According to HSE06, open-framework Si (Si24) (remark: without LO-TO splitting) has a highest zone-center phonon of 545 cm-1. Experiment gives Si (diamond, Fd-3m) a highest zone-centre phonon of 520.2 cm⁻¹ (single crystal, 298 K, Raman scattering). At the PBEsol level, SnNi2Ta2 (space group Cmmm, orthorhombic) shows a density of states within about 0.2 eV of the Fermi level of 0.635 states/eV per atom, a shear modulus (Hill average) of 75.83 GPa, a Young's modulus (Hill average) of 200.3 GPa, a Poisson's ratio (Hill average) of 0.321, a longitudinal speed of sound in a polycrystal of 4.691 km/s and a transverse speed of sound in a polycrystal of 2.408 km/s. According to r2SCAN+rVV10, ZrSn2S3Se3 (space group P3m1, trigonal) (at 1 GPa) has a lowest optical phonon at the zone centre (negative if imaginary) of 24.13 cm⁻¹. At the PET-OMAD-S (machine-learned potential) level, Ga5In2Sb7 (space group R3m, rhombohedral) shows a formation energy of -0.10 eV/atom. According to r2SCAN, AgZnCo4Zr4 (space group C2/m, monoclinic) has a mean distance from Ag to its 4 nearest neighbours of 2.612 Å and a mean distance from Zn to its 4 nearest neighbours of 2.488 Å. At the PET-OMat-S (machine-learned potential) level, Hf2ZnN (space group R-3m) (-1.2% biaxial strain in the (0001) plane) shows a lowest optical phonon at the zone centre (negative if imaginary) of 107.4 cm⁻¹. According to rSCAN, BiSnCu (space group F-43m, cubic) has a volume of 24.4 Å³/atom. At the rVV10 level, ZrNb4S9Te (space group P3m1, trigonal) shows an elastic constant C33 of 52.17 GPa, an elastic constant C44 of 13.55 GPa and a Poisson's ratio (Hill average) of 0.243. At the LDA level, YRhCoP2 (space group I-4m2) (on the lattice of CaRhCoP2) shows a magnetic moment of 0.00 μB/atom. According to M05-2X, MgZrO3 (space group R-3c) has a theoretical smallest direct gap of 9.113 eV. At the r2SCAN+D3(BJ) level, NbTeS (space group P2/m, monoclinic) shows a density of states within about 0.4 eV of the Fermi level of 0.514 states/eV per atom, a highest zone-centre vibration of the computed cell of 345.4 cm⁻¹ and an energy of mixing from NbTe2 and NbS2 in the P-3m1 structure of -5.924 meV/atom. According to PET-OMAD-S+D3(BJ) (machine-learned potential), AgMgCl3 (space group R-3, rhombohedral) (+4.5% biaxial strain in the (0001) plane) has a volume of 21.2 Å³/atom. According to HSE06, PbSnPt2Mg4Sr2 (space group Amm2, orthorhombic) has a formation energy of -0.62 eV/atom. At the TM level, RuC2 (space group Immm) shows a volume of 9.1 Å³/atom. According to r2SCAN, MgAg2SiSSe3 (space group Cm) has a volume of 24.2 Å³/atom. At the PBEsol level, Sn2Ag4S2TeSe3 (space group P1, triclinic) shows a formation energy of -0.18 eV/atom.